Simulation summary

Task: estimate the r²SCAN result for B2 Mg2 Pd1 (R-3m).
Answer: density 4.77 g/cm³, cohesive energy 4.27 eV/atom and states at Fermi level 0.265 per eV per atom

Q: What does PBEsol give for MgPdAg2 (P4/mmm)?
A: The density is 8.97 g/cm³ and the states at Fermi level is 0.22 per eV per atom.

Task: estimate the r2SCAN+rVV10 result for Br2 Cs2 I2 Pb1 (I4/mmm).
Answer: density 4.52 g/cm³, energy above competing phases 14 meV/atom and cohesive energy 3.00 eV/atom

Q: What does r²SCAN give for Cd4Tl3 (R-3m)?
A: The density is 9.61 g/cm³, the cohesive energy is 1.47 eV/atom and the states at Fermi level is 0.423 per eV per atom.

Q: What does r2SCAN+rVV10 give for Mg2CdAs2 (I-42d)?
A: The density is 4.23 g/cm³, the energy above competing phases is 73 meV/atom and the cohesive energy is 2.71 eV/atom.

Task: estimate the r²SCAN result for AlB2-type beryllium diboride.
Answer: density 2.38 g/cm³, energy above competing phases 252 meV/atom, cohesive energy 5.25 eV/atom and states at Fermi level 0.15 per eV per atom
Experiment gives BeB2 (phase not stated) a density of 2.42 g/cm³ (theoretical density).

Task: estimate the r2SCAN+rVV10 result for cubic zirconium dioxide (Fm-3m).
Answer: density 6.25 g/cm³ and cohesive energy 7.65 eV/atom
In experiments on it, the density is 5.9 g/cm³ (cubic, stabilised with CaO). In experiments on ZrO2 (phase not stated), the cohesive energy is 7.6 eV per atom.

Task: estimate the PBE result for LiMgPt (F-43m).
Answer: density 6.52 g/cm³, energy above competing phases 228 meV/atom, cohesive energy 3.30 eV/atom and states at Fermi level 0.51 per eV per atom